Calculated properties

compound; case; method; remark; energy of the segregated solute minus that of the solute on a substitutional site in bulk Cu [eV]
P at the fcc Cu Σ17(410)[001] symmetric tilt grain boundary; energetically preferred interstitial position, 0.79 nm² of boundary area per solute atom; r²SCAN; this method missed its lab check; -0.51